r2SCAN+rVV10 run on antiparallel PtSe2 bilayer at the midpoint of the sliding path from AbC AcB to AbC BaC, planes listed from the bottom, A/B/C for anions, doped via symmetric top and back gates, Fermi-Dirac smearing of 300 K, atomic coordinates frozen (remark: not checked against measurements) finished: electronic free energy relative to AbC AcB stacking with 3×10¹³ holes per cm² = 26.74 meV per unit cell, electronic free energy relative to AbC AcB stacking with 1×10¹³ holes per cm² = 25.72 meV per unit cell, electronic free energy relative to AbC AcB stacking with 0.3×10¹³ holes per cm² = 25.29 meV per unit cell, electronic free energy relative to AbC AcB stacking with no carriers = 25.09 meV per unit cell, electronic free energy relative to AbC AcB stacking with 0.3×10¹³ electrons per cm² = 25.05 meV per unit cell, electronic free energy relative to AbC AcB stacking with 1×10¹³ electrons per cm² = 24.93 meV per unit cell